Simulation summary

formula; symmetry; functional; spectral reflectance R(λ) at 450 nm [%]; spectral reflectance R(λ) at 550 nm [%]; spectral reflectance R(λ) at 633 nm [%]; spectral reflectance R(λ) at 650 nm [%]
Ca₂Mg₂Zn; C2/c, No. 15; DFT (r2SCAN); 69; 74; 76; 77
Mg₃AgAu; C2/m, No. 12; DFT (r2SCAN); 78; 83; 81; 81
Mg₂Rh₃As; R3̄m, No. 166; DFT (r2SCAN); 57; 64; 62; 62
Y₂AgAl; Fm3̄m, No. 225; DFT (r2SCAN); 46; 46; 51; 52
Sr₄Ag₃Bi₈; P4̄m2, No. 115; r²SCAN+rVV10; 22; 51; 70; 71
Hf₂PdZnGe₂; Pmc2₁, No. 26; DFT (r2SCAN); 44; 50; 52; 52
La₃GeS₂; P3̄m1, No. 164; r²SCAN+rVV10; 29; 27; 30; 30
Hf₂Pt; I4/mmm, No. 139; DFT (r2SCAN); 51; 56; 58; 57
Ca₈PtAg₂; C2/m, No. 12; DFT (r2SCAN); 55; 63; 67; 68
YRu2Si2; I4/mmm; DFT (r2SCAN); 37; 46; 47; 46
Zr6As2S; C2/m; DFT (r2SCAN); 49; 52; 52; 52
LaNi₂In; Pmma, No. 51; DFT (r2SCAN); 52; 54; 53; 53
Zr₃AgN; Cmcm, No. 63; DFT (r2SCAN); 45; 56; 56; 56
YPd₇Zn₅; Imm2, No. 44; DFT (r2SCAN); 53; 57; 58; 59
SrAg₄P₂; R3̄m, No. 166; DFT (r2SCAN); 42; 45; 48; 48
ZrMnSb₂; P3̄m1, No. 164; DFT (r2SCAN); 48; 47; 46; 46
Nb₃AsS₃; P6₃/m, No. 176; DFT (r2SCAN); 38; 41; 42; 41
Ti₂AlGe₃; Amm2, No. 38; DFT (r2SCAN); 52; 50; 51; 51
FeNi₂ZnN; P4/mmm, No. 123; DFT (r2SCAN); 37; 41; 45; 47
MnNiRhIn; F4̄3m, No. 216; DFT (r2SCAN); 44; 46; 52; 53
Ti4RhPd3; P4/mmm; DFT (r2SCAN); 47; 49; 55; 57
Sc₄MgZn₃; P4/mmm, No. 123; DFT (r2SCAN); 48; 52; 55; 56
SrMg₂Ge₂; I4/mmm, No. 139; DFT (r2SCAN); 47; 51; 50; 49
Sc₄MgRh₂Ga; R3̄m, No. 166; DFT (r2SCAN); 41; 34; 37; 39